First-principles data

Crystal, Space group, Method, Perceptual lightness L*, CIE 1976 a* coordinate, b* value, Colour coordinate C* (CIELAB)
tetragonal ZnAuSc2, P4/mmm, r2SCAN meta-GGA, 72, -1, 7, 7
Y4AgIn, P4/mmm, r2SCAN meta-GGA, 75, 0.00, -3, 3
orthorhombic RhY2B10, Pbam, r2SCAN meta-GGA, 69, 0.00, 2, 2
tetragonal ZrCu2Sb2O4Se2, I4/mmm, r2SCAN meta-GGA, 66, 4, 4, 5
Y6Pt2Te3S, C2/m, r2SCAN+rVV10, 60, -2, -8, 8
Y6AuTe5, C2/m, r2SCAN+rVV10, 60, 6, 7, 9
orthorhombic In4PdIrY2, Amm2, r2SCAN meta-GGA, 76, 3, 3, 4
CaLaNiCu, Amm2, r2SCAN meta-GGA, 79, -2, 2, 3
tetragonal Zr2CaH7, I4mm, r2SCAN meta-GGA, 67, 1, 0.00, 1
monoclinic InRuLa, C2/m, r2SCAN meta-GGA, 79, 1, 1, 1
monoclinic ordered Y3SiTe1.5Se0.5, C2/m, r2SCAN+rVV10, 64, 2, 2, 3
tetragonal Ni3As, I-4, r2SCAN meta-GGA, 78, 1, 7, 7